crystal, case, functional, remark, result
isolated system of one neutral palladium atom and one neutral lutetium atom, "lowest electronic state found, relative to the separate atoms", scalar-relativistic ωB97M-V, not checked against measurements, energy relative to the separated atoms at R = 1.4 Å 30.84 eV; energy relative to the separated atoms at R = 1.5 Å 18.06 eV; energy relative to the separated atoms at R = 1.6 Å 9.976 eV; energy relative to the separated atoms at R = 1.8 Å 1.734 eV; energy relative to the separated atoms at R = 2 Å -1.389 eV; energy relative to the separated atoms at R = 2.2 Å -2.431 eV
isolated system of one neutral carbon atom and one neutral nitrogen atom, "lowest electronic state found, relative to the separate atoms", scalar-relativistic r2SCAN, not checked against measurements, energy relative to the separated atoms at R = 0.6 Å 67.63 eV; energy relative to the separated atoms at R = 0.7 Å 30.28 eV; energy relative to the separated atoms at R = 0.8 Å 9.931 eV; energy relative to the separated atoms at R = 0.9 Å -0.599 eV; energy relative to the separated atoms at R = 1 Å -5.590 eV
isolated system of one neutral cesium atom and one neutral lanthanum atom, "lowest electronic state found, relative to the separate atoms", scalar-relativistic ωB97M-V, not checked against measurements, energy relative to the separated atoms at R = 0.8 Å 805.8 eV; energy relative to the separated atoms at R = 0.9 Å 519.9 eV; energy relative to the separated atoms at R = 1 Å 347.7 eV; energy relative to the separated atoms at R = 1.1 Å 242.0 eV; energy relative to the separated atoms at R = 1.2 Å 172.9 eV; energy relative to the separated atoms at R = 1.3 Å 125.2 eV
isolated system of one neutral scandium atom and one neutral selenium atom, "lowest electronic state found, relative to the separate atoms", scalar-relativistic LDA, not checked against measurements, energy relative to the separated atoms at R = 1.2 Å 46.14 eV; energy relative to the separated atoms at R = 1.3 Å 29.54 eV; energy relative to the separated atoms at R = 1.4 Å 18.23 eV; energy relative to the separated atoms at R = 1.5 Å 9.930 eV; energy relative to the separated atoms at R = 1.6 Å 4.218 eV; energy relative to the separated atoms at R = 1.8 Å -2.309 eV
an isolated pair of neutral Li and Tl atoms, "lowest electronic state found, relative to the separate atoms", scalar-relativistic CCSD(T), "not checked against measurements; lacks spin-orbit coupling, which matters here", energy relative to the separated atoms at R = 2.2 Å -0.002 eV; energy relative to the separated atoms at R = 2.4 Å -0.489 eV
isolated system of one neutral sodium atom and one neutral ruthenium atom, "lowest electronic state found, relative to the separate atoms", scalar-relativistic MP2, not checked against measurements, energy relative to the separated atoms at R = 0.6 Å 524.8 eV; energy relative to the separated atoms at R = 0.7 Å 311.8 eV; energy relative to the separated atoms at R = 0.8 Å 195.8 eV; energy relative to the separated atoms at R = 0.9 Å 127.4 eV; energy relative to the separated atoms at R = 1 Å 82.30 eV; energy relative to the separated atoms at R = 1.1 Å 53.20 eV
isolated system of one neutral magnesium atom and one neutral sulfur atom, "lowest electronic state found, relative to the separate atoms", scalar-relativistic MP2, not checked against measurements, energy relative to the separated atoms at R = 0.4 Å 935.4 eV; energy relative to the separated atoms at R = 0.45 Å 720.1 eV; energy relative to the separated atoms at R = 0.5 Å 539.1 eV; energy relative to the separated atoms at R = 0.6 Å 301.7 eV; energy relative to the separated atoms at R = 0.7 Å 178.0 eV; energy relative to the separated atoms at R = 0.8 Å 111.0 eV
isolated system of one neutral chromium atom and one neutral strontium atom, "lowest electronic state found, relative to the separate atoms", scalar-relativistic MP2, "not checked against measurements; far from CCSD(T), as second order isn't enough", energy relative to the separated atoms at R = 1.4 Å 19.52 eV
isolated system of one neutral germanium atom and one neutral niobium atom, "lowest electronic state found, relative to the separate atoms", scalar-relativistic LDA, not checked against measurements, energy relative to the separated atoms at R = 1.3 Å 37.74 eV; energy relative to the separated atoms at R = 1.4 Å 23.26 eV; energy relative to the separated atoms at R = 1.5 Å 13.83 eV; energy relative to the separated atoms at R = 1.6 Å 7.485 eV; energy relative to the separated atoms at R = 1.8 Å 0.273 eV; energy relative to the separated atoms at R = 2 Å -2.636 eV
isolated system of one neutral zinc atom and one neutral lead atom, "lowest electronic state found, relative to the separate atoms", scalar-relativistic LDA, "not checked against measurements; lacks spin-orbit coupling, which matters here", energy relative to the separated atoms at R = 1.8 Å 4.598 eV; energy relative to the separated atoms at R = 2 Å 1.023 eV; energy relative to the separated atoms at R = 2.2 Å -0.453 eV; energy relative to the separated atoms at R = 2.4 Å -0.979 eV
isolated system of one neutral silver atom and one neutral tin atom, "lowest electronic state found, relative to the separate atoms", scalar-relativistic Hartree-Fock, not checked against measurements, energy relative to the separated atoms at R = 2.4 Å -0.055 eV
isolated system of one neutral neon atom and one neutral yttrium atom, "lowest electronic state found, relative to the separate atoms", scalar-relativistic Hartree-Fock, not checked against measurements, energy relative to the separated atoms at R = 1.1 Å 47.03 eV; energy relative to the separated atoms at R = 1.2 Å 32.36 eV; energy relative to the separated atoms at R = 1.3 Å 22.14 eV; energy relative to the separated atoms at R = 1.4 Å 15.00 eV; energy relative to the separated atoms at R = 1.5 Å 10.08 eV; energy relative to the separated atoms at R = 1.6 Å 6.753 eV
isolated system of one neutral sulfur atom and one neutral argon atom, "lowest electronic state found, relative to the separate atoms", scalar-relativistic r2SCAN, not checked against measurements, energy relative to the separated atoms at R = 1.6 Å 5.562 eV; energy relative to the separated atoms at R = 1.8 Å 2.650 eV; energy relative to the separated atoms at R = 2 Å 1.640 eV; energy relative to the separated atoms at R = 2.2 Å 1.389 eV; energy relative to the separated atoms at R = 2.4 Å 0.715 eV; energy relative to the separated atoms at R = 2.6 Å 0.337 eV
isolated system of one neutral neon atom and one neutral technetium atom, "lowest electronic state found, relative to the separate atoms", scalar-relativistic CCSD(T), not checked against measurements, energy relative to the separated atoms at R = 0.3 Å 3283.9 eV; energy relative to the separated atoms at R = 0.35 Å 2242.7 eV; energy relative to the separated atoms at R = 0.4 Å 1598.0 eV; energy relative to the separated atoms at R = 0.45 Å 1172.9 eV; energy relative to the separated atoms at R = 0.5 Å 867.9 eV; energy relative to the separated atoms at R = 0.6 Å 473.0 eV
isolated system of one neutral lithium atom and one neutral molybdenum atom, "lowest electronic state found, relative to the separate atoms", scalar-relativistic MP2, not checked against measurements, energy relative to the separated atoms at R = 0.35 Å 791.0 eV; energy relative to the separated atoms at R = 0.4 Å 563.6 eV; energy relative to the separated atoms at R = 0.45 Å 408.2 eV; energy relative to the separated atoms at R = 0.5 Å 301.2 eV; energy relative to the separated atoms at R = 0.6 Å 173.0 eV; energy relative to the separated atoms at R = 0.7 Å 105.6 eV
isolated system of one neutral arsenic atom and one neutral molybdenum atom, "lowest electronic state found, relative to the separate atoms", scalar-relativistic LDA, not checked against measurements, energy relative to the separated atoms at R = 2.2 Å -4.173 eV